PET-OMAD-S (machine-learned potential) run on Zr2Ta2AlC3 (space group P3m1), neutral Al-on-Ta antisite (site 4 of 4), 48-atom cell, from the pure elements finished: ΔE_f = 2.3 eV